According to HSE06 hybrid DFT, an In dangling bond (backed by two As and two O) with added F near the interface of Al2O3 on In-terminated InAs(001) (1.0 Å into the InAs from interface 1, its upper cation-terminated (001) face against Al$_2$O$_3$) (remark: one site in one model; the site was built around H, so may be tight; a lower structure may be missing; the passivant also bonds to other atoms; not checked against measurements) has a passivation reaction energy E$_r$ (products minus reactants) using F$_2$ molecules as the reference, with the Fermi level halfway between the InAs band edges of -2.46 eV and a reaction energy for defect + HF → passivated defect + 1/2 H$_2$ (negative if exothermic), Fermi level at midgap of InAs of 0.45 eV.
At the HSE06 ΔSCF on r2SCAN geometries level, an O atom (of a hydroxyl; neighbours Ga at 1.87 Å (which has 4 O), In at 2.24 Å (6 O), Zn at 2.49 Å (4 O); H at 0.973 Å; 0.97 Å from the defect) at interstitial H (charge +1; as a hydroxyl; nearest metals Ga at 2.3 Å, Ga at 2.6 Å, In at 2.7 Å, Zn at 3.0 Å and Ga at 3.2 Å) in In-Ga-Zn oxide (amorphous, 1:4:1 metal atomic ratio) (remark: a learned potential made the glass; without the cell's charged background, about 0.2 eV higher per unit of positive charge) shows an oxygen 1s core-level binding energy minus its mean value in the film without defects of 2.21 eV.
According to r2SCAN+rVV10, a metal-ferroelectric-metal stack of (001)-oriented P4mm KNbO$_3$ and Ir(001) electrodes at zero bias (16 cation planes thick, ending in NbO2 below and KO above, fcc Ir strained to fit the film, abrupt single-domain model, polarized toward the top interface, reached by spontaneous reversal from the opposite polarity, at the interface that the polarization points toward) (remark: not checked against measurements) has a distance between the film's outermost cation plane and the first electrode plane of 2.63 Å, a buckling of the interfacial electrode plane of 0.25 Å, a net charge of the nearer electrode half by Bader partitioning, normalised to interface area of 0.49 e/nm², a Bader atomic charge averaged over the film's outermost O atoms of -1.11 e and a maximum height of the film's O atoms above its outermost cation plane of 0.25 Å.
At the HISS level, a nitrogen substitutional on oxygen (NO) in hexagonal La$_2$O$_3$ (total magnetization (μB): 0 for q = +5, 1 for q = +4) (remark: an unsure charge correction; this method missed its lab check) shows a (4+/5+) CTL above the VBM of 1.41 eV and a (4+/5+) CTL below the CBM of 4.48 eV.
At the r2SCAN ΔSCF on r2SCAN+rVV10 geometries level, a W atom (in Cl4W; bonded to 4 Cl, and to 2 O of the surface) of the adsorbed product of the step O-H* + O-WCl5* → (O)2WCl4* + HCl (earlier: WCl6 binds at O-H and loses Cl as HCl) on OH-terminated amorphous SiO$_2$ (4.1 OH nm⁻²) (adsorbed at an areal density of 0.69/nm²) (remark: not checked against measurements; one small patch, and a learned potential made the glass; the surface is metastable, as it has a lower form; the product may have lower forms; less sure, as electrons probably drifted into a level that the hole pulls down; less sure for a transition metal in a compound) shows a ΔBE(W 4f7/2) vs. gas-phase WCl$_6$ (reference W bonded to 6 Cl) of -0.79 eV and a final-state relaxation contribution to the W 4f7/2 chemical shift from tungsten bonded to 6 chlorine atoms in the free WCl$_6$ molecule of -0.67 eV.
At the RPBE//rev-vdW-DF2 level, the splitting of adsorbed Ta(CH$_3$O)(NH$_3$) into adsorbed Ta(CH$_3$O)(NH$_2$) and one hydrogen adatom on the nitrogen-terminated (10$\bar{1}$1) plane of epsilon-phase TaN shows a forward activation barrier from the adsorbed reactant of 0.64 eV.
According to r2SCAN+rVV10, the reaction As-Se + HF → As-F + H-Se of one molecule with one As-Se bond in amorphous As2Se3 (at one 2.43 Å bond picked for a low product, with the attacked As bonded to 3 Se, and the leaving Se to 2 As at an angle of 88° to the bond, before the molecule comes) (remark: a learned potential made the glass) has a QTAIM charge of the attacked As center of 0.54 e and an atoms-in-molecules (AIM) net charge of the leaving selenium of -0.36 e.
At the r2SCAN+rVV10 level, the reaction Hf* + 4 F* + 2 SiH4(g) → Hf vacancy + HfH2F2(g) + 2 SiH3F(g) at a top Hf atom (originally bonded to 6 F) on HfF$_4$ ($\bar{1}$11) (surface unit cell of 1.78 nm²) (remark: this method missed its lab check on which materials etch) shows an overall ΔE per removed atom of 5.15 eV.